Computed values

ZrNbW2N4 (space group #187), (11-20) slab, t_film = 5.9 Å / DFT (PBEsol) / density of states within about 0.2 eV of the Fermi level: 0.615 states/eV per atom
1T-palladium diselenide, (11-20) slab, t_film = 3.8 Å / HSE06 hybrid DFT / density of states within about 0.2 eV of the Fermi level: 0.246 states/eV per atom
WPd2Ag (space group #123) / MS1 / density of states within about 0.2 eV of the Fermi level: 0.435 states/eV per atom / mean Fermi velocity: 5.984 10⁵ m/s
ordered Mg2.5Zn0.5Cu2 (space group #123) / DFT (PBEsol) / density of states within about 0.2 eV of the Fermi level: 0.311 states/eV per atom